Computed values

Task: estimate the r2SCAN result for Mn diffusion along the Σ11 (113)[1-10] symmetric tilt grain boundary in fcc Rh (remark: this method missed its lab check).
Answer: Q ∥ [1-10] (incl. any defect formation) 2.29 eV, Q ∥ [33-2] (incl. any defect formation) 3.21 eV, activation energy in the easiest direction minus the bulk value -1.32 eV and minimum Q_gb plus segregation energy, relative to lattice diffusion -1.40 eV

Task: estimate the RPBE result for intragranular diffusion of O in bulk W (remark: the same calculation in r2SCAN missed its lab check).
Answer: Q (formation + migration) 0.21 eV

Q: What does RPBE give for C diffusion along the coherent interface of Rh(111) with Ru(0001) (1:1 surface cells in registry, relative rotation 0°, ruthenium strained by -0.6% and -0.6%) (remark: the same calculation in r2SCAN missed its lab check; an idealized interface)?
A: The Q ∥ [-101] (incl. any defect formation) is 1.47 eV, the Q ∥ [1-21] (incl. any defect formation) is 1.47 eV, the activation energy in the easiest direction minus the bulk value is -0.07 eV and the minimum Q_gb plus segregation energy, relative to lattice diffusion is -0.15 eV.

Task: estimate the RPBE result for manganese diffusion along the Σ=5 (001) twist boundary of face-centred cubic Cu (remark: the same calculation in r2SCAN missed its lab check; may depend on the cell's width).
Answer: Q ∥ [-130] (incl. any defect formation) 0.84 eV, activation energy in the easiest direction minus the bulk value -0.85 eV and minimum Q_gb plus segregation energy, relative to lattice diffusion -0.99 eV

Task: estimate the PBEsol result for Se diffusion along the coincidence-site-lattice interface between Rh(111) and Al-terminated α-Al₂O₃(0001) (periodic interface cell with 3:1 surface cells, 30° between the lattices, Al₂O₃ strain -2.2% × -2.2%) (remark: the same calculation in r2SCAN missed its lab check; an idealized interface; the cell's two interfaces act on each other across the thin layer).
Answer: Q ∥ [-101] (incl. any defect formation) 1.98 eV, Q ∥ [1-21] (incl. any defect formation) 1.98 eV, activation energy in the easiest direction minus the bulk value -1.04 eV and minimum Q_gb plus segregation energy, relative to lattice diffusion -1.99 eV

Q: What does RPBE give for lateral Hf transport along the coincidence interface of the (111) face of Cu with the Si-terminated (111) face of 3C-SiC (periodic interface cell with 13:9 surface cells, 13.9° between the lattices, SiC strain -1.4% × -1.4%) (remark: the same calculation in r2SCAN missed its lab check; an idealized interface)?
A: The Q ∥ [-101] (incl. any defect formation) is 1.87 eV, the Q ∥ [1-21] (incl. any defect formation) is 1.87 eV, the activation energy in the easiest direction minus the bulk value is 0.42 eV and the minimum Q_gb plus segregation energy, relative to lattice diffusion is -0.48 eV.

Task: estimate the PBEsol result for In diffusion in bulk hcp Ru (remark: the same calculation in r2SCAN missed its lab check).
Answer: Q (formation + migration) 5.04 eV

Task: estimate the r2SCAN result for C diffusion along the Σ5(210)[001] STGB in fcc Ir (remark: this method missed its lab check).
Answer: Q ∥ [001] (incl. any defect formation) 0.81 eV, Q ∥ [1-20] (incl. any defect formation) 1.39 eV, activation energy in the easiest direction minus the bulk value -0.73 eV and minimum Q_gb plus segregation energy, relative to lattice diffusion -2.43 eV

Q: What does PBEsol give for W diffusion along the Σ5 (001) twist grain boundary in bcc Mo (remark: the same calculation in r2SCAN missed its lab check)?
A: The Q ∥ [310] (incl. any defect formation) is 2.64 eV, the Q ∥ [-130] (incl. any defect formation) is 2.64 eV, the activation energy in the easiest direction minus the bulk value is -1.83 eV and the minimum Q_gb plus segregation energy, relative to lattice diffusion is -1.80 eV.

Q: What does RPBE give for Ru diffusion along the coincident-site Rh(111)/TaN(0001) heterointerface (Ta-terminated, WC-type TaN) (periodic interface cell with 16:13 surface cells, 13.9° between the lattices, TaN strain 1.5% × 1.5%) (remark: the same calculation in r2SCAN missed its lab check; an idealized interface)?
A: The Q ∥ [-101] (incl. any defect formation) is 2.79 eV and the Q ∥ [1-21] (incl. any defect formation) is 2.79 eV.

Task: estimate the r2SCAN result for N diffusion along the coincidence interface of Ru(0001) with Ta-terminated WC-type TaN(0001) (periodic interface cell with 16:13 surface cells, 13.9° between the lattices, TaN strain 2.2% × 2.2%) (remark: this method missed its lab check; an idealized interface).
Answer: Q ∥ [2-1-10] (incl. any defect formation) 2.47 eV, Q ∥ [01-10] (incl. any defect formation) 2.47 eV, activation energy in the easiest direction minus the bulk value 1.46 eV and minimum Q_gb plus segregation energy, relative to lattice diffusion -1.70 eV

Task: estimate the PBEsol result for lateral Ti transport along the coincidence interface of the (111) face of Rh with the Si-terminated (111) face of 3C-SiC (periodic interface cell with 4:3 surface cells, 30° between the lattices, SiC strain 0.7% × 0.7%) (remark: the same calculation in r2SCAN missed its lab check; an idealized interface).
Answer: Q ∥ [-101] (incl. any defect formation) 3.46 eV, Q ∥ [1-21] (incl. any defect formation) 3.46 eV, activation energy in the easiest direction minus the bulk value -0.62 eV and minimum Q_gb plus segregation energy, relative to lattice diffusion -0.74 eV

Task: estimate the r2SCAN+rVV10 result for Al diffusion along the coherent interface of Cu(111) with two sheets of h-BN (periodic interface cell with 1:1 surface cells, 0° between the lattices, BN strain 0.7% × 0.7%) (remark: the same calculation in r2SCAN missed its lab check; an idealized interface).
Answer: Q ∥ [-101] (incl. any defect formation) 1.76 eV, Q ∥ [1-21] (incl. any defect formation) 1.76 eV, activation energy in the easiest direction minus the bulk value -0.25 eV and minimum Q_gb plus segregation energy, relative to lattice diffusion -0.33 eV

Task: estimate the RPBE result for N diffusion along the coincidence interface of Cu(111) with O-terminated α-quartz SiO₂(0001) (periodic interface cell with 4:1 surface cells, 0° between the lattices, SiO₂ strain 2.8% × 2.8%) (remark: the same calculation in r2SCAN missed its lab check; an idealized interface; some host atoms leave their sites in the lowest form).
Answer: Q ∥ [-101] (incl. any defect formation) 0.50 eV, Q ∥ [1-21] (incl. any defect formation) 0.50 eV, activation energy in the easiest direction minus the bulk value -0.36 eV and minimum Q_gb plus segregation energy, relative to lattice diffusion -0.70 eV

Task: estimate the RPBE result for S diffusion along the coincidence interface of Cu(111) with bcc Ta(110) (matched at 14:10 surface cells, rotated by 10.2°, Ta strained by 3.1% and -2.7%) (remark: the same calculation in r2SCAN missed its lab check; an idealized interface).
Answer: Q ∥ [-101] (incl. any defect formation) 1.82 eV, Q ∥ [1-21] (incl. any defect formation) 1.82 eV, activation energy in the easiest direction minus the bulk value 0.54 eV and minimum Q_gb plus segregation energy, relative to lattice diffusion -1.27 eV

Task: estimate the r2SCAN result for fluorine interfacial diffusion at the coincidence-lattice interface of Rh(111) against Si₃N₄(0001) in its β phase (periodic interface cell with 25:3 surface cells, 30° between the lattices, Si₃N₄ strain 2% × 2%) (remark: this method missed its lab check; an idealized interface; metastable, as the host can rebuild around the defect).
Answer: Q ∥ [-101] (incl. any defect formation) 2.18 eV, Q ∥ [1-21] (incl. any defect formation) 2.18 eV, activation energy in the easiest direction minus the bulk value -0.28 eV and minimum Q_gb plus segregation energy, relative to lattice diffusion -3.55 eV